crystal & system & functional & remark & result \\
\hline
wurtzite-type CoO(0001) surface with a bridging OH coverage of 5.7 nm⁻² (model of the native oxide of Co) & reaction HfCl4 → HfCl3* + Cl* at a full inhibitor layer of (dimethylamino)trimethylsilane (bound by SiMe3(NMe2) + H* → SiC3H9* + C2H7N; 2.8 per nm²), 1.40 nm² cell, gas at 10 Pa & transition-state theory on r2SCAN+rVV10 & not checked against measurements; a product has no bond to the surface, and might desorb; a surface atom is drawn up, over an unknown barrier; the product can fall back, so it assumes a further step that takes 1 s; with estimated vibrations & log10 of the net rate per site in s⁻¹, ignoring competing reactions (150 °C) -14.7; log10 of the net rate per site in s⁻¹, ignoring competing reactions (250 °C) -12.1; log10 of the net rate per site in s⁻¹, ignoring competing reactions (350 °C) -11.2 \\
amorphous Al2O3 with 7.2 F per nm² & reaction HfCl4 → HfCl3* + Cl* at a full inhibitor layer of aniline (bound by aniline → aniline*; 0.9 per nm²), 1.11 nm² cell, gas at 10 Pa & transition-state theory on optB88-vdW//r2SCAN+rVV10 & not checked against measurements; in the adsorbed product the ligand only bridges to the surface; one patch of a glass that a learned potential made; the product can fall back, so it assumes a further step that takes 1 s; the slab has a lower form; with estimated vibrations & log10 of the net rate per site in s⁻¹, ignoring competing reactions (150 °C) -1.3; log10 of the net rate per site in s⁻¹, ignoring competing reactions (250 °C) -2.6; log10 of the net rate per site in s⁻¹, ignoring competing reactions (350 °C) -4.5 \\
(101) face of α-cristobalite (SiO₂) bearing 4.9 silicon–hydrogen bonds per square nanometer & reaction Si-H* + HfCp(NMe2)3 → Si-NMe2* + HfH(C5H5)(NMe2)2 (HfCp(NMe2)3 = (cyclopentadienyl)tris(dimethylamido)hafnium), 1.63 nm² cell, gas at 10 Pa & transition-state theory on optB88-vdW//r2SCAN+rVV10 & r2SCAN+rVV10 missed its lab check on sticking probabilities & log10 of the net rate per site in s⁻¹, ignoring competing reactions (150 °C) -5.6; log10 of the net rate per site in s⁻¹, ignoring competing reactions (250 °C) -5.4; log10 of the net rate per site in s⁻¹, ignoring competing reactions (350 °C) -5.3; log10 of the net rate per site in s⁻¹, ignoring competing reactions (450 °C) -5.1 \\
W (110), bare & reaction [C6H5N]H* + Hf(OiPr)4 → [C6H5N]Hf(OiPr)3* + iPrOH (Hf(OiPr)4 = tetraisopropoxohafnium) at a full inhibitor layer of aniline (bound by aniline → C6H6N* + ½ H2; 2.7 per nm²), 1.48 nm² cell, gas at 10 Pa & transition-state theory on r2SCAN+rVV10 & not checked against measurements; an unconfirmed saddle; the separated products may be too high; with estimated vibrations & log10 of the net rate per site in s⁻¹, ignoring competing reactions (150 °C) -0.2; log10 of the net rate per site in s⁻¹, ignoring competing reactions (250 °C) -1.1; log10 of the net rate per site in s⁻¹, ignoring competing reactions (350 °C) -1.8 \\
clean TiN(100) & reaction Y(MeCp)3 → Y(MeCp)2* + MeCp* (Y(MeCp)3 = tris(methylcyclopentadienyl)yttrium) at a full inhibitor layer of aniline (bound by aniline → C6H6N* + ½ H2; 4.5 per nm²), less one molecule per cell,, 1.78 nm² cell, gas at 10 Pa & transition-state theory on r2SCAN+rVV10 & not checked against measurements; a surface atom is drawn up, over an unknown barrier; from a constrained structure, not a true saddle; the final products' energy is unknown; with estimated vibrations & log10 of the net rate per site in s⁻¹, ignoring competing reactions (150 °C) -76.9; log10 of the net rate per site in s⁻¹, ignoring competing reactions (250 °C) -62.7; log10 of the net rate per site in s⁻¹, ignoring competing reactions (350 °C) -53.0 \\
a-HfO₂ with a surface OH coverage of 6.7 per nm² & reaction O-H* + Hf(NMe2)4 → O-Hf(NMe2)3* + HNMe2 (Hf(NMe2)4 = tetrakis(dimethylamido)hafnium) at a full inhibitor layer of butanoic acid (bound by nPrCOOH + OH* → C4H7O2* + H2O; 5.0 per nm²), 1.19 nm² cell, gas at 10 Pa & transition-state theory on rev-vdW-DF2//r2SCAN+rVV10 & not checked against measurements; from a constrained structure, not a true saddle; one patch of a glass that a learned potential made; the final products' energy is unknown; with estimated vibrations & log10 of the net rate per site in s⁻¹, ignoring competing reactions (150 °C) -73.5; log10 of the net rate per site in s⁻¹, ignoring competing reactions (250 °C) -60.5; log10 of the net rate per site in s⁻¹, ignoring competing reactions (350 °C) -51.6 \\
bare Cu(111) & reaction Ru(chd)(CO)3 → Ru(chd)(CO)2* + CO* (Ru(chd)(CO)3 = tricarbonyl(1,3-cyclohexadiene)ruthenium) at a full inhibitor layer of butanethiol (bound by BuSH → C4H9S* + ½ H2; 6.1 per nm²), less one molecule per cell,, 1.48 nm² cell, gas at 10 Pa & transition-state theory on r2SCAN+rVV10 & not checked against measurements; the product can fall back, so it assumes a further step that takes 1 s; with estimated vibrations & log10 of the net rate per site in s⁻¹, ignoring competing reactions (150 °C) -35.5; log10 of the net rate per site in s⁻¹, ignoring competing reactions (250 °C) -31.5; log10 of the net rate per site in s⁻¹, ignoring competing reactions (350 °C) -28.7 \\
Ru (0001), bare & reaction HfCp(NMe2)3 → C11H22HfN3* + H* (by C-H scission; HfCp(NMe2)3 = (cyclopentadienyl)tris(dimethylamido)hafnium) at a full inhibitor layer of butyltrihydroxysilane (bound by Si(nBu)(OH)3 → SiC4H11O3* + ½ H2; 5.1 per nm²), 1.57 nm² cell, gas at 10 Pa & transition-state theory on r2SCAN+rVV10 & not checked against measurements; from a constrained structure, not a true saddle; the final products' energy is unknown; with estimated vibrations & log10 of the net rate per site in s⁻¹, ignoring competing reactions (150 °C) -71.6; log10 of the net rate per site in s⁻¹, ignoring competing reactions (250 °C) -59.2; log10 of the net rate per site in s⁻¹, ignoring competing reactions (350 °C) -50.8 \\
a-Si₃N₄ surface bearing 4.3 NH₂ groups and 4.3 NH groups per nm² & reaction [C8H18O3P]* + Mo(CO)6 → [C8H18O3P]Mo(CO)5* + CO at a full inhibitor layer of octylphosphonic acid (bound by OctPO3H2 + NH2* → PC8H18O3* + NH3; 4.3 per nm²), 1.16 nm² cell, gas at 10 Pa & transition-state theory on ωB97M-V//r2SCAN+rVV10 & not checked against measurements; from a constrained structure, not a true saddle; its edge-sharing tetrahedra may be unusually reactive; one patch of a glass that a learned potential made; the final products' energy is unknown; the slab has a lower form; with estimated vibrations & log10 of the net rate per site in s⁻¹, ignoring competing reactions (150 °C) -46.2; log10 of the net rate per site in s⁻¹, ignoring competing reactions (250 °C) -37.4; log10 of the net rate per site in s⁻¹, ignoring competing reactions (350 °C) -31.5 \\
Si(100)-(2×1), with one Cl on each dimer atom & reaction Cl* + MoOCl4 → MoOCl5* (bound by one of its O in the place of that Cl), 1.18 nm² cell, gas at 10 Pa & transition-state theory on HSE06-D3(BJ)//r2SCAN+rVV10 & r2SCAN+rVV10 missed its lab check on sticking probabilities; the product can fall back, so it assumes a further step that takes 1 s; with estimated vibrations & log10 of the net rate per site in s⁻¹, ignoring competing reactions (150 °C) -14.7; log10 of the net rate per site in s⁻¹, ignoring competing reactions (250 °C) -14.3; log10 of the net rate per site in s⁻¹, ignoring competing reactions (350 °C) -14.0; log10 of the net rate per site in s⁻¹, ignoring competing reactions (450 °C) -13.8 \\